A neutral Zr vacancy defect (Vac_Zr) (site 2 of 3) in HfZr2N3 (space group P2/m) (supercell of 24 atoms) was studied in DFT (PBE), where its average DOS within approximately ±0.4 eV of the Fermi level equals 0.266 states/eV per atom.
Na (space group Im-3m) was studied in DFT (PBE), where its average DOS within approximately ±0.4 eV of the Fermi level equals 0.463 states/eV per atom, its G_VRH equals 3.01 GPa, its Hill Young's modulus E_H equals 8.07 GPa, its C11 equals 9.59 GPa, its C12 equals 7.92 GPa and its C44 equals 6.54 GPa. Measurements on Na (Im-3m) find a shear modulus of 2.53 GPa (bcc, 298 K), a Young's modulus of 6.79 GPa (bcc), a C11 of 7.3 GPa (300 K), a C12 of 6.24 GPa (single crystal, 299 K, adiabatic) and a C44 of 4.19 GPa (single crystal, 299 K, low reliability).
FeRu3Zn2Ge2 (space group I4mm) was studied in DFT (PBE), where its average DOS within approximately ±0.4 eV of the Fermi level equals 0.792 states/eV per atom, its spin polarization around the Fermi energy equals -47.35 %, its maximum spin magnetic moment on a single atom equals 2.145 μ_B and its ΔE_mix vs. P4/mmm Ru2ZnGe and P4/mmm Fe2ZnGe equals -9.575 meV per atom.
Within r2SCAN meta-GGA, Si4GeSn3 (space group Cm) is found to have an average DOS within approximately ±0.4 eV of the Fermi level of 0.043 states/eV per atom.
A N-for-C substitution (N_C) in rock-salt germanium carbide (site fraction 1/16) was studied in GFN1-xTB (tight binding), where its average DOS within approximately ±0.4 eV of the Fermi level equals 0.365 states/eV per atom.
A neutral Si vacancy defect (Vac_Si) (next to 4 Si) in SnSi3Ge4 (space group P3m1) (supercell of 32 atoms) was studied in DFT (PBEsol), where its average DOS within approximately ±0.4 eV of the Fermi level equals 0.176 states/eV per atom.
Within DFT (PBEsol), Zr2Ti2GaAl3 (space group P2/m) is found to have an average DOS within approximately ±0.4 eV of the Fermi level of 0.803 states/eV per atom.
Within r2SCAN meta-GGA, a W-for-Ta substitution (W_Ta) (3-fold site) in TaNbN2 (space group P-6) (doped with 16.7% tungsten) is found to have an average DOS within approximately ±0.4 eV of the Fermi level of 0.176 states/eV per atom.
Within DFT (PBEsol), BeCo (space group Pm-3m) is found to have an average DOS within approximately ±0.4 eV of the Fermi level of 0.974 states/eV per atom, a spin polarization around the Fermi energy of -39.13 % and a maximum spin magnetic moment on a single atom of 0.405 μ_B.
Nb3MoCrN5 (space group P3m1) was studied in r2SCAN meta-GGA, where its average DOS within approximately ±0.4 eV of the Fermi level equals 0.403 states/eV per atom.
alpha-Sr2VO4 (space group I4/mmm) was studied in DFT (PBEsol), where its average DOS within approximately ±0.4 eV of the Fermi level equals 0.297 states/eV per atom, its spin polarization around the Fermi energy equals 69.41 % and its maximum spin magnetic moment on a single atom equals 0.595 μ_B.
Ba4BiAs (space group Cmcm) was studied in rev-vdW-DF2, where its average DOS within approximately ±0.4 eV of the Fermi level equals 0.547 states/eV per atom.
TaMoS4 (space group P-6m2) (under +1% of biaxial strain in the (0001) plane) was studied in optB88-vdW, where its average DOS within approximately ±0.4 eV of the Fermi level equals 0.340 states/eV per atom.
Within RPBE, Sb substituting for Si (next to 5 Pd and 4 Pt) in Pt2Pd4Si3 (space group Amm2) (16.7% Sb) is found to have an average DOS within approximately ±0.4 eV of the Fermi level of 0.211 states/eV per atom.
A neutral Cu-on-Au antisite (Cu_Au) in AuCuAl4 (space group I422) (supercell of 24 atoms) was studied in DFT (PBEsol), where its average DOS within approximately ±0.4 eV of the Fermi level equals 0.335 states/eV per atom.
Within DFT (PBEsol), a Ga-for-Si substitution (Ga_Si) (site 3 of 3) in Ti3MoSi3Ge (space group Pmm2) (-2.4% biaxial strain in the (001) plane (indexed on the ordered cell), 16.7% Ga doping) is found to have an average DOS within approximately ±0.4 eV of the Fermi level of 0.643 states/eV per atom.
An O-for-C substitution (O_C) (site 1 of 3) in SnC (tin carbide) (space group P3m1) (site fraction 1/12) was studied in r2SCAN meta-GGA, where its average DOS within approximately ±0.4 eV of the Fermi level equals 0.086 states/eV per atom.
A15 Nb3Ga (space group Pm-3n) was studied in BLYP, where its average DOS within approximately ±0.4 eV of the Fermi level equals 1.281 states/eV per atom.
Within rev-vdW-DF2, TiPt3SSe7 (space group Pm) is found to have an average DOS within approximately ±0.4 eV of the Fermi level of 0.258 states/eV per atom.
A Ta-for-W substitution (Ta_W) in WReO6 (space group P4/mmm) (site fraction 1/4) was studied in DFT (PBE), where its average DOS within approximately ±0.4 eV of the Fermi level equals 0.144 states/eV per atom.
Within DFT (PBEsol), a neutral Te vacancy (next to 2 Pd and 1 Pt) in PtPdTe4 (space group P2/m) (24-atom cell) is found to have an average DOS within approximately ±0.4 eV of the Fermi level of 0.456 states/eV per atom.
A neutral Ga-on-Li antisite (Ga_Li) (next to 8 Ga and 6 Li) in Li3Ga2 (space group R-3m) (supercell of 35 atoms) was studied in DFT (PBEsol), where its average DOS within approximately ±0.4 eV of the Fermi level equals 0.208 states/eV per atom.
Sc2CN (space group P4/mmm) was studied in DFT (PBE), where its average DOS within approximately ±0.4 eV of the Fermi level equals 0.441 states/eV per atom, its G_VRH equals 111.0 GPa, its Hill Young's modulus E_H equals 274.3 GPa, its ΔE_mix vs. Fm-3m ScN and Fm-3m ScC equals 32.1 meV per atom, its VRH Poisson's ratio equals 0.236 and its polycrystalline P-wave velocity equals 8.997 km s⁻¹.
B substituting for Si (site 4 of 4) in SiSn (space group P1) (1 in 16) was studied in DFT-LDA, where its average DOS within approximately ±0.4 eV of the Fermi level equals 0.131 states/eV per atom.